Calculated properties

vertically stacked bilayer of SnSSe over ZrS2 (SnSSe ordered Se-Sn-S from below) in AbC AbC stacking, stacking sequence read from the bottom up, capital letters denote anions, lattice-matched by strain by r²SCAN+rVV10 (remark: not checked against measurements) → absolute Γ-point VBM position (referenced to the vacuum above) -6.586 eV, layer 1 character of the valence-band maximum (bottom layer = 1) 1 %, layer 2 character of the valence-band maximum (bottom layer = 1) 99 %, conduction band edge at M with respect to the vacuum level above the slab -5.576 eV, fraction of the CBM state localized on layer 1 from the bottom 85 %, fraction of the CBM state localized on layer 2 from the bottom 15 %
ordered Hf0.5Zr0.5O2 (No. 7), C_O-C_O, polar orthorhombic phase, Hf and Zr in alternate (001) planes, charge +4, at a 4-fold site of O, C1 symmetry, local vibrational mode: the 3rd highest of 4 by r2SCAN (remark: the structure may be metastable in r2SCAN) → squared amplitude of the normalised mass-weighted eigenvector on one O atom at a distance of 1.36 Å from the defect C 0.30, squared amplitude of the normalised mass-weighted eigenvector on one O atom at a distance of 1.37 Å from the defect C 0.30, KE(C)/KE(mode) for one of the defect's two C atoms 0.26, modal KE fraction on the other defect C 0.12
Rh(PF3)2* → Rh(PF3)* + PF3* reaction on Si-precovered (12.6 Si/nm²), Si-terminated RhSi(011) of MnP type with axes b < a < c, slab cell with a surface area of 1.58 nm² by optB88-vdW//rev-vdW-DF2 (remark: the same calculation in rev-vdW-DF2 missed its lab check on clean surfaces' barriers; the barrier may be too high, as the path starts above the reactants' lowest state; the search may have missed a lower arrangement of the layer) → forward activation barrier from the adsorbed reactant 0.64 eV, activation barrier for the back reaction starting from separately adsorbed products 0.64 eV, ΔΔE_TS (covered − clean, each vs. gas phase) -0.58 eV
2H-MoS2 (P63/mmc), vacancy of S next to interstitial H, 2H polytype, at the measured lattice, charge +1, C3v symmetry by r2SCAN → interatomic distance d_H–Mo from the defect H, averaged over 3 adjacent Mo atoms 2.047 Å, net μ_spin 0 Bohr magnetons
α-cristobalite SiO2(101) with 4.9 single silanols per nm², band of the bend of OH bonded to Si (mixed with the Si-O stretch of OH bonded to Si; the higher in wavenumber of 2 such; one mode per cell) at the reacting site before the step O-HfCl3* + NH3 → O-HfCl2(NH2)* + HCl (earlier: HfCl4 binds at O-H and loses Cl as HCl), 1.6 nm² cell by r²SCAN+rVV10 (remark: such values missed their lab check in r2SCAN+rVV10) → harmonic vibrational wavenumber ν̃ 911 cm⁻¹
H interstitial in amorphous In-Si-O (In:Si = 14:1), 152-atom model no. 2, E_F = E_CBM, chemical potential from ½H2 by HISS (remark: a learned potential made the glass; not checked against measurements) → defect formation energy at the lowest-energy site, q = +1 -1.08 eV, formation energy of the charge -1 defect at its most stable site, with only hydrides counted in the -1 state 0.84 eV
O vacancy with added H and OH near the interface of HfO2/SiO2 on Si(001), a-SiO2, 0.1 Å from interface 1 = upper Si(001) surface in contact with SiO2 by r2SCAN (remark: one site in one model; this method missed its lab check) → r(Si-H) at charge 0 1.497 Å, harmonic-approximation Si-H stretch wavenumber ν̃ at q = 0 2101 cm⁻¹, anharmonically corrected Si-H stretching frequency, q = 0 2017 cm⁻¹, harmonic Si-D stretch wavenumber at charge state 0 1512 cm⁻¹, anharmonic Si-D stretching frequency, charge state 0 1468 cm⁻¹
AlN(000-1) covered with H, reaction GaCl(g) + H* → GaHCl* (insertion in a surface bond) at a surface N atom, H atop 3 of 4 outermost atoms, 1.00 nm² lateral cell by rev-vdW-DF2//r²SCAN+rVV10 (remark: not checked against measurements) → E(TS) − E(adsorbed reactants) 1.73 eV, barrier height measured from the separated reactants 0.43 eV, reverse barrier 1.06 eV
bond-breaking step CH3CH2I* → CH3CHI* + hydrogen adatom on iridium (111) with a preadsorbed CO density of 7.8 nm⁻², slab cell with a surface area of 1.03 nm² by r²SCAN+rVV10//rev-vdW-DF2 (remark: not checked against measurements; the layer rearranges into a higher form than its reference, and a lower one may exist; an adsorbed state may be short-lived) → reaction energy with each species adsorbed separately 0.24 eV
BN (F-43m), Be on B's site next to C on N's site, charge -1, spin 1/2, about C3v symmetry, nucleus: N with 3 B at 1.53 Å and 1 Be at 1.63 Å, 2.76 Å from the atom with the most spin, mean of 3 alike by r²SCAN on HSE06 geometries (remark: in a test radical the isotropic part was over 25% off the all-electron value) → ¹⁴N isotropic hyperfine coupling constant 4.87 MHz, nitrogen-14 anisotropic hyperfine parameter (A∥ − a)/2 1.67 MHz
F diffusion along the Cu(111)/Si-terminated 3C-SiC(111) coincidence interface, 13:9 heterointerface supercell, azimuthal angle 13.9°, misfit strain of -1.4% and -1.4% accommodated in SiC by RPBE (remark: the same calculation in r2SCAN missed its lab check; an idealized interface) → E_seg relative to the most stable bulk Cu site (negative = bound) -2.25 eV
β-phase Si3N4(0001), clean and reconstructed, one impact of a neutral 35 eV Ar atom, impinging along the normal, 0.1 Å from the highest Si atom, its line 0.10 Å from an Si 0.6 Å down from the top and 1.66 Å from an N at the top, 0 K slab, depth counted downward from the host's highest atom, negative above it by r²SCAN molecular dynamics (remark: one trajectory, not a mean) → E_kin of the projectile at 50.3 fs 1.75 eV, E_kin of the projectile at 70.6 fs 2.10 eV, E_kin of the projectile at 90.8 fs 2.16 eV, E_kin of the projectile at 110 fs 2.18 eV
clean Ge(111)-2×2 with adatoms, reaction Si3H8(g) → Si2H5* + SiH3* (dissociative adsorption; Si2H5 goes to the Ge rest atom and SiH3 to the Ge adatom) at an adatom and the nearest rest atom (bare Ge and bare Ge), 1.66 nm² cell by transition-state theory on r²SCAN+rVV10 (remark: this method missed its lab check on barriers) → log10 of the number of barrier crossings per second per free site from the gas at 1 Torr, 300 °C -1.9, log10 of the number of barrier crossings per second per free site from the gas at 1 Torr, 400 °C -1.5, log10 of the number of barrier crossings per second per free site from the gas at 1 Torr, 500 °C -1.2, log₁₀ of the first-order rate constant for reaction from the adsorbed state, in s⁻¹, at 300 °C 5.7, log₁₀ of the first-order rate constant for reaction from the adsorbed state, in s⁻¹, at 400 °C 6.6, log₁₀ of the first-order rate constant for reaction from the adsorbed state, in s⁻¹, at 500 °C 7.2
Si3≡C• dangling bond near the SiO2/4H-SiC polar-face interfaces, model 2, 0.8 Å into the 4H-SiC from interface 2, the C face, (000-1), of 4H-SiC against SiO2, total charge 0, reaction: C• + H2 → C-H + H by r²SCAN+rVV10 (remark: one path at one site in one model; the start is hardly a minimum; the same calculation in HSE06 missed its lab check) → IS energy referenced to the separated reactants, neutral dangling bond and gas-phase H2 0.77 eV
theta-aluminium oxide (No. 12), V_O-V_O, charge +1, spin 1/2, on the O site with 3 Al at a mean 1.83 Å and the O site with 3 Al at a mean 1.79 Å, about C1 symmetry, nucleus: O with 3 Al at 1.76 to 1.84 Å, 3.47 Å from the atom with the most spin by HSE06 (remark: this charge is never the stable one) → a_iso(¹⁷O) -15.7 MHz, anisotropic ¹⁷O hyperfine coupling constant b (A∥ = a + 2b) -2.54 MHz, e²qQ/h for ¹⁷O 4.24 MHz, asymmetry of the EFG tensor 0.33, site spin magnetisation (Voronoi-cell integration) 0.024 electrons, s-projected spin magnetization within the atom's PAW sphere 0.002 electrons
orthorhombic intermetallic Lu2Ni2Al (No. 71), (010) single crystal, in-plane transport perpendicular to [100], fully diffuse surface scattering (p = 0) by r²SCAN + a Boltzmann size-effect model (remark: not checked against measurements; its bulk resistivity comes from a calculation that missed its lab check) → resistivity at 295 K for a film thickness of 5 nm 32.3 micro-ohm cm, resistivity at 295 K for a film thickness of 10 nm 26.9 micro-ohm cm, resistivity at 295 K for a film thickness of 20 nm 24.3 micro-ohm cm